{"compound": "free-standing rutile (P42/mnm) SnO2(110) slab with 6 cation layers", "system": "2×1 cell, bare", "method": "r2SCAN+rVV10", "remark": "not checked against measurements", "mean bond length in cation plane 1 from each surface, averaged over both sides [Å]": 2.051, "mean bond length in cation plane 2 from each surface, averaged over both sides [Å]": 2.061, "mean bond length in cation plane 3 from each surface, averaged over both sides [Å]": 2.060}
{"compound": "free-standing rutile (P42/mnm) TiO2(001) slab with 10 cation layers", "system": "2×2 cell, with 4 HF taken up on each face per 84 Å² cell", "method": "r2SCAN+rVV10", "remark": "not checked against measurements", "mean bond length in cation plane 1 from each surface, averaged over both sides [Å]": 1.854, "mean bond length in cation plane 2 from each surface, averaged over both sides [Å]": 1.932, "mean bond length in cation plane 3 from each surface, averaged over both sides [Å]": 1.938, "mean bond length in cation plane 4 from each surface, averaged over both sides [Å]": 1.946, "mean bond length in cation plane 5 from each surface, averaged over both sides [Å]": 1.948}
{"compound": "a free-standing (100) film of 6 cation layers cut from θ (C2/m) Al2O3", "system": "indexed on a 11.8 × 2.9 × 5.6 Å cell, 2×1 cell, with 1 × (O replaced by 2 Cl) on each face per 33 Å² cell", "method": "r2SCAN+rVV10", "remark": "not checked against measurements", "mean bond length in cation plane 1 from each surface, averaged over both sides [Å]": 1.859, "mean bond length in cation plane 2 from each surface, averaged over both sides [Å]": 1.850, "mean bond length in cation plane 3 from each surface, averaged over both sides [Å]": 1.850}